Simulation summary

DFT (r2SCAN) run on CoAu3Al6 (space group P3m1) finished: D(EF) = 0.18 per eV per atom
DFT (r2SCAN) run on monoclinic Nb3 Ti2 Zn2 (space group C2/m, monoclinic) finished: D(EF) = 0.90 per eV per atom